Computed values

| formula | case | theory | remark | relative energy of the initial configuration (zero: neutral passivated defect alone + gaseous H2S) [eV] |
|---|---|---|---|---|
| SiO2 on fully strained Si0.75Ge0.25(001) (a∥ = a_Si) | Si dangling bond (backed by two Si and one Ge, a centre of the Pb family) near the interface, 0.9 Å into the Si0.75Ge0.25 from interface 1, total charge 0, reaction: Si-H + H2S → Si-SH + H2 | RPBE | one path at one site in one model; the reactants have a lower arrangement; not checked against measurements | 1.67 |